First-principles data

formula; system; theory; remark; result
Nb2CS2; phosphorus dopant on a sulfur site in a sheet, P doping level: 25%; r2SCAN; -; "height between the outermost atoms 5.713 Å; mean distance from the doped site to its 3 nearest neighbours 2.540 Å; change in area per atom -0.495 %"
calcium magnesium antimonide (CaMg2Sb2); (0001)-cut slab, t ≈ 8 Å, outermost Mg atoms replaced with Zn; PBEsol; doubtful; height between the outermost atoms 4.049 Å
molybdenum telluride (MoTe2); neutral tellurium vacancy in a sheet, 36-atom supercell; PBE; -; "height between the outermost atoms 3.809 Å; mean outward shift of the defect site's first shell of neighbours -0.060 Å; largest shift of a host atom 0.164 Å"
BiSbSeTe2; neutral Te vacancy (next to 2 Bi and 1 Sb) in a sheet, 20-atom cell; PBE; -; "height between the outermost atoms 7.180 Å; mean outward shift of the defect site's first shell of neighbours -0.126 Å; largest shift of a host atom 0.344 Å"